the reaction NiCp(NO)(g) + 23/2 O3(g) → Ni(s) + 5 CO2(g) + 1/2 N2(g) + 23/2 O2(g) + 5/2 H2O(g) was studied in ωB97M-V with measured sublimation enthalpies (remark: this method missed its lab check), where its reaction enthalpy ΔH at T = 298 K equals -50.72 eV.
Within CCSD(T) with measured sublimation enthalpies and rev-vdW-DF2's formation energy of the solid, the reaction MoI4(g) + 2 SiH4(g) → MoSi2(s) + 4 H2(g) + 2 I2(g) is found to have a reaction enthalpy ΔH at T = 298 K of -1.53 eV.
Within CCSD(T) with measured sublimation enthalpies, the reaction WOF4(g) + 2 NH3(g) → W(s) + N2(g) + H2O(g) + 4 HF(g) is found to have a reaction enthalpy ΔH at T = 298 K of 2.44 eV.
Within ωB97M(2) with measured sublimation enthalpies, the reaction Rh(CH2CHCHCH2)Cp(g) + 15/2 H2(g) → Rh(s) + CH2CHCHCH2(g) + 5 CH4(g) (remark: the same calculation in ωB97M-V missed its lab check) is found to have a reaction enthalpy ΔH at T = 298 K of -5.26 eV.
Ti(N(CH3)2)4(g) + 2 SiHCl3(g) → TiSi2(s) + 4 HCN↑ + 4 CH4↑ + 6 HCl↑ was studied in ωB97M(2) with measured sublimation enthalpies and rev-vdW-DF2's formation energy of the solid (remark: the same calculation in ωB97M-V missed its lab check), where its reaction enthalpy ΔH at T = 298 K equals 7.51 eV.
Within ωB97M-V with measured sublimation enthalpies, the reaction Co(tmeda)Cl2(g) + CH3CH2OH(g) → Co(s) + tmeda(g) + CH3CHO(g) + 2 HCl(g) (tmeda: tetramethylethylenediamine) (remark: this method missed its lab check) is found to have a reaction enthalpy ΔH at T = 298 K of 2.07 eV.